DFT results

Crystal; Symmetry; Method; Formation enthalpy [eV atom⁻¹]
La3CuAu; Cmcm; DFT-r2SCAN; -0.38
LiTl2BSe4; I-4; r2SCAN+rVV10; -0.48
NaLa2InS5; Cmc21; DFT-r2SCAN; -1.85
C13H11Cl2N; P-1; r2SCAN+rVV10; -0.08
BaCa2IrO5; Immm; DFT-r2SCAN; -2.44
AgV2F11; I4/mcm; DFT-r2SCAN; -2.69
LiTlMoCl6; C2; r2SCAN+U+rVV10; -1.31
C15H13Cl2N5Zn; C2/c; r2SCAN+rVV10; -0.15
Sr5Ge4; Pnma; DFT-r2SCAN; -0.66
C7H7BrN2O; P-1; r2SCAN+rVV10; -0.21
C16H8F3NS3; P-1; r2SCAN+rVV10; -0.17
C14H12O5S; P-1; r2SCAN+rVV10; -0.25